First-principles data

formula & symmetry & theory & net magnetization [μB per atom] \\
\hline
Hf5 Mo1 N6 & No. 12 & r²SCAN & 0.00 \\